crystal & symmetry & method & formation energy [eV per atom] \\
\hline
β-chromium phosphate & Cmcm, orthorhombic & r2SCAN+U & -2.47 \\